Calculated properties

- Bi4O7 [No. 63]: r²SCAN magnetization M 0.0 μ_B/atom
- Mn3VTiZr [No. 160], (20-25)-oriented surface: r²SCAN surface energy σ 2.2 J m⁻²